Simulation summary

orthorhombic V₂N (Pnnm, no. 58)
functional: PBEsol+DMFT
maximum dynamically screened moment of a d shell in the paramagnetic state: 0.137 μB
maximum equal-time d-shell moment: 1.805 μB
ratio of the quasiparticle effective mass to the band mass: 1.281

tetragonal Mg₂Ta₂Ti (I4/mmm, no. 139)
functional: PBEsol+DMFT
maximum dynamically screened moment of a d shell in the paramagnetic state: 0.222 μB
maximum equal-time d-shell moment: 1.619 μB
ratio of the quasiparticle effective mass to the band mass: 1.097

AsCrF6 (R-3)
functional: PBEsol+DMFT
maximum dynamically screened moment of a d shell in the paramagnetic state: 2.951 μB
maximum equal-time d-shell moment: 3.033 μB

HfCo2Cu (P4/mmm), on the lattice of HfRh2Cu
functional: PBEsol+DMFT
maximum dynamically screened moment of a d shell in the paramagnetic state: 0.453 μB
maximum equal-time d-shell moment: 1.474 μB
ratio of the quasiparticle effective mass to the band mass: 1.823

CoGe2 (Cmce), +5.4% shear strain between [001] and [100]
functional: PBEsol+DMFT
maximum dynamically screened moment of a d shell in the paramagnetic state: 0.080 μB
maximum equal-time d-shell moment: 1.351 μB
ratio of the quasiparticle effective mass to the band mass: 1.231

Ti3S2Se4 (P3m1), -0.5% biaxial strain in the (0001) plane
functional: PBEsol+DMFT
maximum dynamically screened moment of a d shell in the paramagnetic state: 0.066 μB
maximum equal-time d-shell moment: 1.476 μB
ratio of the quasiparticle effective mass to the band mass: 1.096

trigonal Ti₂PtS₄Se₂ (P3m1, no. 156)
functional: PBEsol+DMFT
maximum dynamically screened moment of a d shell in the paramagnetic state: 0.036 μB
maximum equal-time d-shell moment: 1.456 μB

TiFeCoSi (F-43m), -0.75% biaxial strain in the (001) plane
functional: PBEsol+DMFT
maximum dynamically screened moment of a d shell in the paramagnetic state: 0.496 μB
maximum equal-time d-shell moment: 1.686 μB
ratio of the quasiparticle effective mass to the band mass: 1.754

cubic Ni₃CuN (Pm3̄m, no. 221)
functional: PBEsol+DMFT
maximum dynamically screened moment of a d shell in the paramagnetic state: 0.197 μB
maximum equal-time d-shell moment: 1.053 μB
ratio of the quasiparticle effective mass to the band mass: 1.600

Ti6N2O (P-31m)
functional: PBEsol+DMFT
maximum dynamically screened moment of a d shell in the paramagnetic state: 0.082 μB
maximum equal-time d-shell moment: 1.549 μB
ratio of the quasiparticle effective mass to the band mass: 1.189

tetragonal MgMnPt₄Au₂N₂ (I4/mmm, no. 139)
functional: PBEsol+DMFT
remark: not the ground state
maximum dynamically screened moment of a d shell in the paramagnetic state: 3.669 μB
maximum equal-time d-shell moment: 3.811 μB

CsCl-type RuSi, shear strain of +3.38% between the [110] and [001] directions
functional: PBEsol+DMFT
maximum dynamically screened moment of a d shell in the paramagnetic state: 0.021 μB
maximum equal-time d-shell moment: 1.397 μB
ratio of the quasiparticle effective mass to the band mass: 1.059

tetragonal TaVSn₂ (I4mm, no. 107)
functional: PBEsol+DMFT
maximum dynamically screened moment of a d shell in the paramagnetic state: 0.405 μB
maximum equal-time d-shell moment: 1.886 μB
ratio of the quasiparticle effective mass to the band mass: 1.243

HfZr4TiN6 (P4mm)
functional: PBEsol+DMFT
maximum dynamically screened moment of a d shell in the paramagnetic state: 0.160 μB
maximum equal-time d-shell moment: 1.439 μB
ratio of the quasiparticle effective mass to the band mass: 1.088

tetragonal Sc₃Co₂Ga (P4/mmm, no. 123), [001] axis strained by -3.6%, remaining dimensions unchanged
functional: PBEsol+DMFT
maximum dynamically screened moment of a d shell in the paramagnetic state: 0.330 μB
maximum equal-time d-shell moment: 1.456 μB
ratio of the quasiparticle effective mass to the band mass: 1.516

tetragonal Ta₂Ru (I4/mcm, no. 140)
functional: PBEsol+DMFT
maximum dynamically screened moment of a d shell in the paramagnetic state: 0.040 μB
maximum equal-time d-shell moment: 1.501 μB
ratio of the quasiparticle effective mass to the band mass: 1.040

orthorhombic TiAl₃ (Fmmm, no. 69)
functional: PBEsol+DMFT
maximum dynamically screened moment of a d shell in the paramagnetic state: 0.135 μB
maximum equal-time d-shell moment: 1.670 μB
ratio of the quasiparticle effective mass to the band mass: 1.138

tetragonal ScZrTi₂Sb₂ (I4mm, no. 107)
functional: PBEsol+DMFT
maximum dynamically screened moment of a d shell in the paramagnetic state: 0.379 μB
maximum equal-time d-shell moment: 1.696 μB
ratio of the quasiparticle effective mass to the band mass: 1.294

cubic MgRuIrSn (F4̄3m, no. 216)
functional: PBEsol+DMFT
maximum dynamically screened moment of a d shell in the paramagnetic state: 0.061 μB
maximum equal-time d-shell moment: 1.360 μB
ratio of the quasiparticle effective mass to the band mass: 1.113

tetragonal MgCu₂VTe₄ (I4̄2m, no. 121), fixed MgCu₂SnTe₄ cell
functional: PBEsol+DMFT
maximum dynamically screened moment of a d shell in the paramagnetic state: 1.787 μB
maximum equal-time d-shell moment: 2.437 μB
ratio of the quasiparticle effective mass to the band mass: 2.760

tetragonal CaIrRuGe₂ (I4̄m2, no. 119)
functional: PBEsol+DMFT
maximum dynamically screened moment of a d shell in the paramagnetic state: 0.084 μB
maximum equal-time d-shell moment: 1.425 μB
ratio of the quasiparticle effective mass to the band mass: 1.071

cubic In₄Co₄BiSb₃ (P4̄3m, no. 215), [110] axis strained by +2%, remaining dimensions unchanged
functional: PBEsol+DMFT
maximum dynamically screened moment of a d shell in the paramagnetic state: 0.187 μB
maximum equal-time d-shell moment: 1.363 μB
ratio of the quasiparticle effective mass to the band mass: 1.318

ZrTiGeS6 (P3m1)
functional: PBEsol+DMFT
maximum dynamically screened moment of a d shell in the paramagnetic state: 0.000 μB
maximum equal-time d-shell moment: 1.428 μB

trigonal InGeCrF₆ (P3, no. 143), [112̄0] axis strained by +1.5%, remaining dimensions unchanged
functional: PBEsol+DMFT
maximum dynamically screened moment of a d shell in the paramagnetic state: 2.961 μB
maximum equal-time d-shell moment: 3.043 μB

tetragonal BaNi₂P₂ (I4/mmm, no. 139), P = 3 GPa
functional: PBEsol+DMFT
maximum dynamically screened moment of a d shell in the paramagnetic state: 0.061 μB
maximum equal-time d-shell moment: 1.008 μB
ratio of the quasiparticle effective mass to the band mass: 1.179

orthorhombic CrIr₅ (Cmmm, no. 65), fixed CrCu₅ cell
functional: PBEsol+DMFT
maximum dynamically screened moment of a d shell in the paramagnetic state: 0.386 μB
maximum equal-time d-shell moment: 1.960 μB
ratio of the quasiparticle effective mass to the band mass: 1.147

tetragonal PtNi₅Sn₂ (I4/mmm, no. 139)
functional: PBEsol+DMFT
maximum dynamically screened moment of a d shell in the paramagnetic state: 0.122 μB
maximum equal-time d-shell moment: 0.988 μB
ratio of the quasiparticle effective mass to the band mass: 1.625

cubic InNiBi (F4̄3m, no. 216), fixed InNiSb cell
functional: PBEsol+DMFT
maximum dynamically screened moment of a d shell in the paramagnetic state: 0.040 μB
maximum equal-time d-shell moment: 0.931 μB
ratio of the quasiparticle effective mass to the band mass: 1.139

tetragonal TiZn (P4/mmm, no. 123)
functional: PBEsol+DMFT
maximum dynamically screened moment of a d shell in the paramagnetic state: 0.487 μB
maximum equal-time d-shell moment: 1.772 μB
ratio of the quasiparticle effective mass to the band mass: 1.527

rhombohedral Nb₂W₃Al (R3̄m, no. 166)
functional: PBEsol+DMFT
maximum dynamically screened moment of a d shell in the paramagnetic state: 0.084 μB
maximum equal-time d-shell moment: 1.733 μB
ratio of the quasiparticle effective mass to the band mass: 1.050

CsNbI6 (R-3m)
functional: PBEsol+DMFT
maximum dynamically screened moment of a d shell in the paramagnetic state: 0.000 μB
maximum equal-time d-shell moment: 1.621 μB

orthorhombic NbAu (Pmma, no. 51)
functional: PBEsol+DMFT
maximum dynamically screened moment of a d shell in the paramagnetic state: 0.132 μB
maximum equal-time d-shell moment: 1.759 μB
ratio of the quasiparticle effective mass to the band mass: 1.132